Computed values

According to DFT-r2SCAN, Hf3IrAg2Al3 (P-62m) (at 12 GPa) has a density of states within about 0.2 eV of the Fermi energy of 0.551 states/eV per atom. At the PBEsol+SOC level, rhombohedral Sc2TeS (R-3m, no. 166) shows a density of states within about 0.2 eV of the Fermi energy of 0.461 states/eV per atom. According to v2-sregTM, monoclinic Ru-Cu-Al compound Ru3Cu2Al5 (P2/m, no. 10) has a density of states within about 0.2 eV of the Fermi energy of 0.257 states/eV per atom. At the DFT-r2SCAN level, tetragonal Fe-Al compound Fe3Al (I4/mmm, no. 139) ((001) biaxial strain, ε = -3%) shows a density of states within about 0.2 eV of the Fermi energy of 0.685 states/eV per atom, a spin polarisation near the Fermi level of -40.79 % and a max. atomic spin moment ms of 2.574 Bohr magnetons. Experimentally, unstrained Fe3Al (D03, Fm-3m) has an ordered moment of 1.46 μB (for Fe, 298 K, A site, neutron diffraction). According to HISS, Ti2Co3NiSi4 (C222) has a density of states within about 0.2 eV of the Fermi energy of 0.331 states/eV per atom. At the OFR2 level, orthorhombic W (Cccm, no. 66) shows a density of states within about 0.2 eV of the Fermi energy of 0.959 states/eV per atom. At the TASK level, rhombohedral Bi (+2% (10-10) biaxial strain, out-of-plane dimension fixed) shows a density of states within about 0.2 eV of the Fermi energy of 0.041 states/eV per atom. According to DFT-PBEsol, BeAg2SnSe4 (I-42m) (+1% biaxial strain in the (001) plane) has a density of states within about 0.2 eV of the Fermi energy of 0.107 states/eV per atom, an E_strain of 0.851 meV atom⁻¹ and a mean in-plane normal stress in the tension-positive convention of 0.562 GPa. At the DFT (LDA) level, Pd2AuAgSn4 (P-3m1) (+1.5% uniaxial strain along [0001]) shows a density of states within about 0.2 eV of the Fermi energy of 0.364 states/eV per atom. At the DFT-r2SCAN level, monoclinic HfMo3C2N2 (C2/m, no. 12) shows a density of states within about 0.2 eV of the Fermi energy of 0.218 states/eV per atom. At the DFT-HSE06 level, monoclinic Mn-Co-Ni-Au compound MnCoNiAu6 (Cm, no. 8) (remark: doubtful: the cells may be in different spin or electronic states, so their differences needn't come from the stated change) shows a density of states within about 0.2 eV of the Fermi energy of 0.293 states/eV per atom and a spin polarisation near the Fermi level of -21.05 %. At the DFT-HSE06 level, antiperovskite Sc3InN (Pm-3m, no. 221) (+1.5% uniaxial deformation along [001]) shows a density of states within about 0.2 eV of the Fermi energy of 0.398 states/eV per atom. At the DFT-r2SCAN level, tetragonal Nb-Mn-Co compound Nb5Mn4Co (P4/mmm, no. 123) shows a density of states within about 0.2 eV of the Fermi energy of 0.353 states/eV per atom, a spin polarisation near the Fermi level of 20.57 % and a max. atomic spin moment ms of 1.614 Bohr magnetons. According to HSE03, cubic Au-Co compound Au7Co (Fm-3m, no. 225) (remark: not the ground state) has a density of states within about 0.2 eV of the Fermi energy of 0.282 states/eV per atom, a spin polarisation near the Fermi level of -0.67 %, a C11 of 166.4 GPa, a C12 of 132.6 GPa, a C44 of 43.43 GPa and a max. atomic spin moment ms of 2.122 Bohr magnetons. At the MS-B86bl level, tetragonal Co-Ir-Al compound Co4IrAl5 (P4/mmm, no. 123) (remark: doubtful: the cells may be in different spin or electronic states, so their differences needn't come from the stated change) shows a density of states within about 0.2 eV of the Fermi energy of 0.291 states/eV per atom. According to TASK, tetragonal Hf-Ti-Ru-Ni compound HfTiRuNi (P4mm, no. 99) has a density of states within about 0.2 eV of the Fermi energy of 0.703 states/eV per atom and an avg. Fermi velocity vF of 3.735 10⁵ m/s. According to PBEsol+SOC, CaIn2 (P63/mmc) (+4.5% biaxial strain in the (11-20) plane) has a density of states within about 0.2 eV of the Fermi energy of 0.202 states/eV per atom. At the r2SCAN+rVV10 level, orthorhombic VRuIrSi3 (vanadium ruthenium iridium silicide) (Pmm2, no. 25) shows a density of states within about 0.2 eV of the Fermi energy of 0.577 states/eV per atom. According to WC, monoclinic GePb5C2 (Pm, no. 6) (remark: doubtful: the k-mesh, or the interpolation on it, may be too coarse) has a density of states within about 0.2 eV of the Fermi energy of 0.407 states/eV per atom. According to DFT-PBEsol, tetragonal Mg-Sc-Ni compound Mg4Sc5Ni (P4/mmm, no. 123) (under uniaxial strain of +2% in the [001] direction, other dimensions fixed) has a density of states within about 0.2 eV of the Fermi energy of 1.036 states/eV per atom, an E_strain of 1.616 meV atom⁻¹ and a σ (uniaxial, tension positive) of 1.319 GPa. At the DFT-PBEsol level, tetragonal Ti-Co-Ni compound TiCoNi2 (P4/mmm, no. 123) shows a density of states within about 0.2 eV of the Fermi energy of 0.773 states/eV per atom, an avg. Fermi velocity vF of 2.077 10⁵ m/s, a spin polarisation near the Fermi level of -55.78 %, an arithmetic mean of the Voigt and Reuss shear moduli of 113.7 GPa, a VRH-averaged elastic modulus E of 290.6 GPa and a C11 of 314.5 GPa. At the AM05 level, Ba2PtNiO6 (Fm-3m) shows a density of states within about 0.2 eV of the Fermi energy of 0.791 states/eV per atom, a spin polarisation near the Fermi level of -72.49 % and a max. atomic spin moment ms of 1.585 Bohr magnetons. According to MS-B86bl, tetragonal Ba-Zn-Cd compound BaZnCd6 (P4/mmm, no. 123) ((110) biaxial strain, ε = -1%) has a density of states within about 0.2 eV of the Fermi energy of 0.467 states/eV per atom. At the DFT-PBEsol level, monoclinic Al4NP2Sb (Pm, no. 6) shows a density of states within about 0.2 eV of the Fermi energy of 0.165 states/eV per atom.